Within MS1, a (010)-oriented surface of PtCaSi [P2_1/c, monoclinic] (11.5 Å film) is found to have a work function φ of 3.41 eV.
Within r2SCAN+D3(BJ), Bi6Se2S4Te3 [Cm] is found to have an average volume per atom of 29.6 Å3/atom.
The (110) surface of ZrPdIn2 [P4/mmm] (9.1 Å film) was studied in HSE06, where its work function φ equals 4.15 eV.
ScAlGeSe [I-4m2] was studied in HSE06, where its calculated band gap Eg equals 0.00 eV.
Within PBEsol, Hg substituting for Au in La2Ni4AuSb3 [P-4m2] (1 in 4) is found to have a substitution energy E_sub of 0.27 eV.
Sn2TiS2TeSe3 [Cm, monoclinic] was studied in HSE06+D3(BJ), where its calculated band gap Eg equals 0.00 eV.
Within PBEsol, Ni5Ir [P-62m, hexagonal] is found to have a DOS within ~0.4 eV of EF of 1.540 states/eV per atom, a degree of spin polarisation around EF of -41.26 % and a maximum local spin moment of 0.727 Bohr magnetons.
The (11-20) surface of LiBaAlF6 [P312] (5.1 Å film) was studied in SCAN+rVV10, where its calculated minimum direct energy gap equals 7.080 eV.
Au6Sr3Ba [Amm2, orthorhombic] was studied in PET-OMAD-S (machine-learned potential), where its bulk modulus B equals 44 GPa.
Within LDA, AgPd2Sr5 [Fmmm, orthorhombic] is found to have a DOS within ~0.4 eV of EF of 0.598 states/eV per atom.
A (100) slab of InPt2Ti2 (about 7 Å thick (on the ordered crystal's own axes), with Cu for the outermost Pt) was studied in PBEsol, where its DOS within ~0.2 eV of EF equals 1.096 states/eV per atom, its degree of spin polarisation around EF equals -3.01 % and its maximum local spin moment equals 0.135 Bohr magnetons.
Within r2SCAN+D3(BJ), an atomically thin sheet of ThOHCl [R-3m, rhombohedral] (2 layers) is found to have an electron affinity of 3.81 eV.
Within PBEsol, AgInSn [R3m] is found to have an average volume per atom of 22.7 Å3/atom.
Within rSCAN, a neutral As vacancy defect in IrAsTe [Pmn2_1, orthorhombic] (24-atom cell) (remark: doubtful) is found to have a total spin magnetic moment of the cell of 0.073 Bohr magnetons and a maximum local spin moment of 0.023 Bohr magnetons.
Within PBEsol, a (010)-oriented surface of Fe2CoSe4 [C2/m, monoclinic] (6.9 Å film) is found to have a work function φ of 4.90 eV.
Al3Ga2As5 [Cm, monoclinic] was studied in HSE06, where its calculated band gap Eg equals 2.08 eV.